{"formula": "tetragonal AgRhHf₄", "sg": "P4/mmm", "xc": "DFT-r2SCAN", "ρ × λ (worst axis) [×10⁻¹⁶ Ω m²]": 44.1}
{"formula": "monoclinic CuPr₄Br₅", "sg": "C2/m", "xc": "r²SCAN+rVV10", "ρ × λ (worst axis) [×10⁻¹⁶ Ω m²]": 182}
{"formula": "Mg2TiPd9", "sg": "P4/mmm", "xc": "DFT-r2SCAN", "ρ × λ (worst axis) [×10⁻¹⁶ Ω m²]": 16.4}
{"formula": "Sc4Pt2Ag", "sg": "R-3m", "xc": "DFT-r2SCAN", "ρ × λ (worst axis) [×10⁻¹⁶ Ω m²]": 16.8}
{"formula": "tetragonal Ag₄La₃Ca", "sg": "P4/mmm", "xc": "DFT-r2SCAN", "ρ × λ (worst axis) [×10⁻¹⁶ Ω m²]": 15.6}
{"formula": "orthorhombic GaCo₂Y₂", "sg": "Immm", "xc": "DFT-r2SCAN", "ρ × λ (worst axis) [×10⁻¹⁶ Ω m²]": 38.8, "transport spin polarization [%]": 46}
{"formula": "orthorhombic MnLaGe₂", "sg": "Cmcm", "xc": "DFT-r2SCAN", "ρ × λ (worst axis) [×10⁻¹⁶ Ω m²]": 45.3}
{"formula": "trigonal PdTlTeO₆", "sg": "P-31c", "xc": "DFT-r2SCAN", "ρ × λ (worst axis) [×10⁻¹⁶ Ω m²]": 35.5}
{"formula": "tetragonal In₃NbTi₄", "sg": "I4/mmm", "xc": "DFT-r2SCAN", "ρ × λ (worst axis) [×10⁻¹⁶ Ω m²]": 51.8}
{"formula": "tetragonal In₄LaBa₃", "sg": "P4/mmm", "xc": "DFT-r2SCAN", "ρ × λ (worst axis) [×10⁻¹⁶ Ω m²]": 61.3}
{"formula": "Ca4Ag2Au", "sg": "R-3m", "xc": "DFT-r2SCAN", "ρ × λ (worst axis) [×10⁻¹⁶ Ω m²]": 20.6}
{"formula": "tetragonal GaCoHf₄", "sg": "I422", "xc": "DFT-r2SCAN", "ρ × λ (worst axis) [×10⁻¹⁶ Ω m²]": 41.3, "transport spin polarization [%]": 36}
{"formula": "orthorhombic Pt₂PdB", "sg": "Pnma", "xc": "DFT-r2SCAN", "ρ × λ (worst axis) [×10⁻¹⁶ Ω m²]": 21.6}
{"formula": "Y5Sc3Se8", "sg": "R-3m", "xc": "DFT-r2SCAN", "ρ × λ (worst axis) [×10⁻¹⁶ Ω m²]": 12.1}
{"formula": "orthorhombic ZnCu₄Ti", "sg": "Pmmm", "xc": "DFT-r2SCAN", "ρ × λ (worst axis) [×10⁻¹⁶ Ω m²]": 12.7}
{"formula": "monoclinic VAgBaTe₃", "sg": "P2₁/m", "xc": "r²SCAN+rVV10", "ρ × λ (worst axis) [×10⁻¹⁶ Ω m²]": 245, "transport spin polarization [%]": 81}
{"formula": "rhombohedral Hf₅CN₄", "sg": "R-3m", "xc": "DFT-r2SCAN", "ρ × λ (worst axis) [×10⁻¹⁶ Ω m²]": 10.3}
{"formula": "orthorhombic Cu₅Ni₄La₂", "sg": "Fmmm", "xc": "DFT-r2SCAN", "ρ × λ (worst axis) [×10⁻¹⁶ Ω m²]": 25.3}
{"formula": "orthorhombic Cu₁₁Sr₃", "sg": "Immm", "xc": "DFT-r2SCAN", "ρ × λ (worst axis) [×10⁻¹⁶ Ω m²]": 27.9}
{"formula": "rhombohedral NiFe₄Ge₂", "sg": "R-3m", "xc": "DFT-r2SCAN", "ρ × λ (worst axis) [×10⁻¹⁶ Ω m²]": 16.1, "transport spin polarization [%]": 61}
{"formula": "La8Au2Ga", "sg": "C2/m", "xc": "DFT-r2SCAN", "ρ × λ (worst axis) [×10⁻¹⁶ Ω m²]": 36.6}
{"formula": "rhombohedral GaAu₄Mg₂Y", "sg": "R-3m", "xc": "DFT-r2SCAN", "ρ × λ (worst axis) [×10⁻¹⁶ Ω m²]": 13.8}
{"formula": "orthorhombic Zn₆Sr₅", "sg": "Cmmm", "xc": "DFT-r2SCAN", "ρ × λ (worst axis) [×10⁻¹⁶ Ω m²]": 39.0}
{"formula": "tetragonal Rh₉WTa₂", "sg": "P4/mmm", "xc": "DFT-r2SCAN", "ρ × λ (worst axis) [×10⁻¹⁶ Ω m²]": 12.9}
{"formula": "tetragonal Pt₄Mg", "sg": "I4/m", "xc": "DFT-r2SCAN", "ρ × λ (worst axis) [×10⁻¹⁶ Ω m²]": 15.3, "transport spin polarization [%]": 7}
{"formula": "rhombohedral PtTa₂C", "sg": "R-3m", "xc": "DFT-r2SCAN", "ρ × λ (worst axis) [×10⁻¹⁶ Ω m²]": 25.3}
{"formula": "orthorhombic NiSbAs", "sg": "Pmn2₁", "xc": "DFT-r2SCAN", "ρ × λ (worst axis) [×10⁻¹⁶ Ω m²]": 17.8}
{"formula": "monoclinic Ba₄Ge₂O", "sg": "P2₁/m", "xc": "DFT-r2SCAN", "ρ × λ (worst axis) [×10⁻¹⁶ Ω m²]": 437}
{"formula": "tetragonal GaNb₂Ta", "sg": "P4/mmm", "xc": "DFT-r2SCAN", "ρ × λ (worst axis) [×10⁻¹⁶ Ω m²]": 19.7}
{"formula": "monoclinic Ag₅PdMg₆", "sg": "P2/m", "xc": "DFT-r2SCAN", "ρ × λ (worst axis) [×10⁻¹⁶ Ω m²]": 10.7}
{"formula": "tetragonal AgPd₆Mo", "sg": "P4/mmm", "xc": "DFT-r2SCAN", "ρ × λ (worst axis) [×10⁻¹⁶ Ω m²]": 44.4}
{"formula": "tetragonal MnTa₅", "sg": "P4/mmm", "xc": "DFT-r2SCAN", "ρ × λ (worst axis) [×10⁻¹⁶ Ω m²]": 17.0}